DFT results

IGZO (InGaZnO4) [P2/m], N_O, Ga and Zn ordered in rows, charge 0, spin 1/2, on the O site with 2 Ga and 2 Zn at a mean 2.03 Å, about Cs symmetry, nucleus: Zn with 1 N at 1.98 Å and 3 O at 1.98 to 2.00 Å, 1.98 Å from the atom with the most spin
functional: hybrid DFT (HSE06)
quadrupole coupling constant of ⁶⁷Zn: -12.4 MHz
asymmetry parameter η: 0.31
site spin magnetisation (Voronoi-cell integration): 0.004 electrons
spin-up minus spin-down s occupation in the atom's PAW sphere: -0.006 electrons
p-orbital spin population in the atom's PAW sphere: -0.005 electrons
integrated d spin density inside the atomic PAW sphere: 0.012 electrons

zinc oxide (ZnO), N_O-V_O pair, charge +2, spin 1/2, about Cs symmetry, nucleus: Zn with 1 N at 1.94 Å and 3 O at 1.98 Å, 1.94 Å from the atom with the most spin
functional: hybrid DFT (HSE06)
quadrupole coupling constant of ⁶⁷Zn: -13.1 MHz
asymmetry parameter η: 0.47
site spin magnetisation (Voronoi-cell integration): 0.011 electrons
spin-up minus spin-down s occupation in the atom's PAW sphere: -0.006 electrons
p-orbital spin population in the atom's PAW sphere: -0.006 electrons
integrated d spin density inside the atomic PAW sphere: 0.020 electrons